First-principles data

Y4FeGa12 (Im-3m), neutral Y interstitial, 34-atom cell, from the pure elements by r²SCAN+rVV10 (remark: doubtful: it includes the strain energy of another functional's geometry) => formation energy 2.4 eV
RhPt (P4/nmm, tetragonal), neutral Rh antisite on the Pt site, Rh-rich environment, 32 atoms per supercell by DFT-PBEsol => formation energy 0.0 eV
ordered Ga0.375Al0.625P (Amm2, orthorhombic), neutral native P interstitial, pure-element reservoirs, 32-atom supercell by r²SCAN+D3(BJ)-ATM => formation energy 3.7 eV
Nb3Mo3AgAl (R3, rhombohedral), neutral Ag antisite on the Mo site, pure-element reservoirs, 32-atom supercell by DFT-PBEsol => formation energy 0.5 eV
Ra2CaPtO6 (Fm-3m, cubic), neutral Ra antisite on the Ca site, pure-element reservoirs, 40-atom supercell by DFT (LDA) (remark: doubtful: it includes the strain energy of another functional's geometry) => formation energy 3.4 eV
Mn3Se4Te2 (P3m1, trigonal), neutral Mn vacancy (site 2 of 3), pure-element reservoirs, 36-atom supercell by MACE-MPA-0 (machine-learned potential) (remark: doubtful: it includes the strain energy of another functional's geometry) => formation energy 2.7 eV
MgPb4Se5 (C2/m, monoclinic), neutral Se vacancy (site 3 of 3), pure-element reservoirs, 30-atom supercell by r²SCAN-L (remark: doubtful: it includes the strain energy of another functional's geometry) => formation energy 2.7 eV
Ru2CuZn9 (P4/mmm, tetragonal), neutral Ru antisite on the Zn site (site 4 of 4), pure-element reservoirs, 48-atom supercell by DFT (r2SCAN) => formation energy 0.7 eV